First-principles data

formula & symmetry & case & theory & result \\
\hline
triclinic VCuK₂Se₂S₂ & P1̄, No. 2 & - & r²SCAN & bulk modulus 22 GPa \\
tetragonal Sn₂KBr₅ & I4/mcm, No. 140 & - & r2SCAN+rVV10 & density 4.56 g/cm³; energy above competing phases -15 meV/atom; cohesive energy 3.05 eV/atom \\
(110)-oriented monoclinic Rh₂ZrY₄N surface & C2/c, No. 15 & - & PBEsol & surface energy 1.35 J/m² \\
(111)-oriented tetragonal Li₂Ge₃B₁₂ surface & P4₂/mmc, No. 131 & - & r²SCAN & surface energy 1.47 J/m² \\
CsRbInSb2 & Cmcm & - & HSE06 & computed least direct gap 1.02 eV; computed band gap with spin-orbit coupling 1.02 eV \\
K2LiSi4As5Te2 & Cmc21 & - & DD-RSH-CAM with spin-orbit coupling & computed band gap 2.03 eV \\
monoclinic Re₂MoCa₂O₁₂ & C2/c, No. 15 & - & r²SCAN & shear modulus 25 GPa; Young's modulus 63 GPa \\
tetragonal TbRb₃F₆ & I4/mmm, No. 139 & - & r²SCAN & density 3.70 g/cm³; energy above competing phases 124 meV/atom \\
triclinic potassium pentavanadate (K₃V₅O₁₄) & P1̄, No. 2 & - & HSE06 & computed band gap 3.67 eV \\
Al2WN3 & I4/mmm & - & r²SCAN & width of the clear window above the lowest plasmon 0.00 eV; chroma C* 18; lightness L* 83; redness a* -6; yellowness b* 17; least plasma energy over polarisations 0.85 eV \\
rhombohedral AlMgSbTe & R3m, No. 160 & temperature: 300, mass of: Mg, mass: 112.4 & Boltzmann equation in PET-MAD, on a structure that the potential relaxed and DFT didn't, with Mg's mass set to 112.4 & mean lattice thermal conductivity at 300 K by the Boltzmann equation in a learned potential, with one element's mass changed 12.05 W/(m K); lattice thermal conductivity in its best direction at 300 K by the Boltzmann equation in a learned potential, with one element's mass changed 13.46 W/(m K); lattice thermal conductivity in its worst direction at 300 K by the Boltzmann equation in a learned potential, with one element's mass changed 9.22 W/(m K); ratio of the best direction's lattice thermal conductivity to the worst's at 300 K by the Boltzmann equation in a learned potential, with one element's mass changed 1.46; mean lattice thermal conductivity with one isotope of each element at 300 K by the Boltzmann equation in a learned potential, with one element's mass changed 12.61 W/(m K); mean width of the phonons, as a share of their frequency, at 300 K by the Boltzmann equation in a learned potential, with one element's mass changed 0.60 % \\
hexagonal Re₃W₄CN₂ & P6̄m2, No. 187 & - & r²SCAN & shear modulus 178 GPa; Young's modulus 462 GPa \\
rhombohedral VThN₃ & R3c, No. 161 & - & r²SCAN & density 9.07 g/cm³; energy above competing phases 15 meV/atom; cohesive energy 6.48 eV/atom \\
trigonal Hf₂MgN₃ & P3̄m1, No. 164 & - & r²SCAN & volume 11.3 Å³ per atom \\
orthorhombic Hf₃CO₄ & Cmcm, No. 63 & - & r²SCAN & static dielectric constant 15.6 \\
orthorhombic In₃Li₂Ge₃ & Imm2, No. 44 & - & PBEsol & shear modulus 26 GPa; Young's modulus 65 GPa \\
orthorhombic AlLiAs₂ & Pca2₁, No. 29 & - & r2SCANh & static dielectric constant 17.8 \\
tetragonal NiPaC₂ & P4/nmm, No. 129 & - & r2SCAN, at 300 K with vibrations & volume at 300 K with vibrations by r2SCAN 11.73 Å³ per atom \\
RbSrAsO3 & P213 & - & PBEsol & magnetic moment 0.00 μB per atom \\
Na7Ca2Pd & P4/mmm & (105) surface & r²SCAN & work function 2.91 eV \\
(107)-oriented tetragonal W₃Ta₂Si₁₀ surface & I4/mmm, No. 139 & - & r²SCAN & surface energy 2.31 J/m² \\
orthorhombic AlZnON & Pca2₁, No. 29 & - & r2SCANh & formation energy -1.71 eV per atom \\
(110)-oriented cubic GaLi₂Na surface & Fm3̄m, No. 225 & - & r²SCAN & work function 3.21 eV \\
triclinic SnCd₃Hg₃TlAs₃Se₁₂ & P1, No. 1 & - & r2SCAN+rVV10 & lattice thermal conductivity along a at 300 K by the Boltzmann equation in r2SCAN 0.26 W/(m K); lattice thermal conductivity along b at 300 K by the Boltzmann equation in r2SCAN 0.25 W/(m K); lattice thermal conductivity along c at 300 K by the Boltzmann equation in r2SCAN 0.25 W/(m K); free path beyond which half of the heat is carried at 300 K by the Boltzmann equation in r2SCAN 3.2 nm; mean lattice thermal conductivity with one isotope of each element at 300 K by the Boltzmann equation in r2SCAN 0.25 W/(m K); share of the heat-carrying phonons' scattering that is by four-phonon collisions at 300 K by the Boltzmann equation in r2SCAN 26.8 % \\
monoclinic W₂SrBaO₂N₄ & Pc, No. 7 & - & r2SCANh & magnetic moment 0.00 μB per atom \\
(213̄0)-oriented hexagonal CrMoC₂ surface & P6̄m2, No. 187 & non-spin-polarized & r²SCAN & surface energy 3.37 J/m² \\
Sr2Pb3Si3O11 & P-6 & - & r²SCAN & bulk modulus 40 GPa \\
Y4SiSe3 & R-3m & - & PBEsol & density 5.49 g/cm³; energy above competing phases 58 meV/atom; states at Fermi level 0.31 per eV per atom \\
rhombohedral BiGeTe₃ & R3̄, No. 148 & temperature: 900, bands: hse06, doping: 20 & Boltzmann transport at a constant relaxation time (r2SCAN's bands fitted to HSE06's, with spin-orbit coupling) & Seebeck coefficient with 10²⁰ electrons per cm³ at 900 K from the bands alone -142 μV/K; conductivity mass with 10²⁰ electrons per cm³ at 900 K 0.33 mₑ; complexity factor with 10²⁰ electrons per cm³ at 900 K 1.4; peak power factor with electrons at 900 K for 10 fs 26.2 μW/(cm K²); peak power factor with electrons at 900 K for 10 fs along the best axis 30.4 μW/(cm K²); ratio of the best axis's peak power factor with electrons at 900 K to the worst axis's at that doping 1.5 \\
monoclinic Mg₃PdO₆H₆Cl₂ & C2/m, No. 12 & - & r2SCAN+rVV10 & volume 11.1 Å³ per atom \\
TlCu2SbS4 & Ama2 & element: Tl & r2SCAN, harmonic & lowest optical phonon at Γ (negative if imaginary) by r2SCAN 31 cm⁻¹; highest phonon at Γ without the LO shift by r2SCAN 351 cm⁻¹; lowest phonon among the waves that double the cell (negative if imaginary) by r2SCAN 24 cm⁻¹; most imaginary phonon (negative, or 0 if there is none) by r2SCAN 0 cm⁻¹; top of the phonon spectrum by r2SCAN 354 cm⁻¹; mean phonon frequency by r2SCAN 160 cm⁻¹ \\
triclinic Al₃Ga₂Sb₃Te₃ & P1, No. 1 & - & r2SCAN+rVV10 & bulk modulus 42 GPa \\